{"formula": "Co2Pd2Ni5", "sg": "C2/m", "xc": "rMS-RPBEl", "density of states N(E) averaged over approximately EF ± 0.4 eV [states/eV per atom]": 0.964, "spin polarization near EF [%]": -67.89, "maximum site-projected spin moment [μB]": 1.958}
{"formula": "(001) rock-salt zirconium mononitride surface", "case": "thickness t = 11.4 Å", "xc": "SevenNet-0 (machine-learned potential)", "γ_surf [J/m2]": 1.15}
{"formula": "As4 Ba1 Ga2 Mg1 Sr1", "sg": "Cm", "xc": "DFT (PBEsol)", "volume [Å³ per atom]": 24.3}
{"formula": "Bi2 Cl2 S1 Se1", "sg": "Pmc21", "xc": "vdW-DF-C09", "remark": "doubtful: it relaxed to a cell whose proportions differ from the given one's by over 8%", "volume [Å³ per atom]": 26.2}